Calculated properties

crystal, space group, case, theory, result
KLiVF6, P312, -, DFT-PBEsol, calculated bandgap energy 0.00 eV
PtSeTa2Te5, Cm, -, optB88-vdW, heat of formation -0.39 eV atom⁻¹
Co3FeNi2, Cmmm, -, DFT-r2SCAN, volume 10.9 Å^3/atom
β-tellurium dioxide, -, "uniaxially strained by +1.6% along [001], zero transverse strain", r2SCAN+D3(BJ), mh* (harmonic average over directions) 0.885 m0
Pb2SSn2Te3, P4mm, -, LAK, heat of formation -0.36 eV atom⁻¹
Li2InICl2, I-42m, -, rMS-RPBEl, heat of formation -1.25 eV atom⁻¹
C10H16N4O4, P21/c, at 3 GPa, r2SCAN+D3(BJ), lowest zone-center optical phonon frequency (negative if imaginary) 18.71 cm⁻¹
CaGaSn4, Immm, -, PET-OMat-S (machine-learned potential), heat of formation -0.24 eV atom⁻¹